Compound; Symmetry; Case; Theory; Result
MoVS₄; -; As(S) (next to 2 Mo and 1 V) in a sheet, 1 in 24; r2SCAN+SOC; D(E) averaged from about 0.4 eV below to about 0.4 eV above E_F 0.510 states/eV per atom
WRuCu₂Al₆; Amm2; neutral Ru(Al) (site 1 of 6), 30-atom cell; HSE; D(E) averaged from about 0.4 eV below to about 0.4 eV above E_F 0.335 states/eV per atom
Ag2CuSnS4; I-4; As substituting for S, 6.25% As; r2SCAN+D3(BJ)-ATM+SOC; D(E) averaged from about 0.4 eV below to about 0.4 eV above E_F 0.520 states/eV per atom
Mg3PdGa2Al3; P31m; neutral Mg vacancy, 27-atom cell; WC; D(E) averaged from about 0.4 eV below to about 0.4 eV above E_F 0.371 states/eV per atom
Sr2Ag4SbAs3; C222; Ge substituting for As (8-fold site), 1 in 9; GGA-PBEsol; D(E) averaged from about 0.4 eV below to about 0.4 eV above E_F 0.262 states/eV per atom
Ca₂CdAg; P4/mmm; -; HSE; "D(E) averaged from about 0.4 eV below to about 0.4 eV above E_F 0.626 states/eV per atom; E_mix (ref. CaAg and CaCd, both Pm3̄m) 21.57 meV per atom"
La₃SnO; R3̄m; -; HSE03; D(E) averaged from about 0.4 eV below to about 0.4 eV above E_F 0.786 states/eV per atom
Ti₄AlC₂S; P6̄m2; neutral v(Al), 32-atom cell; HSE; D(E) averaged from about 0.4 eV below to about 0.4 eV above E_F 0.313 states/eV per atom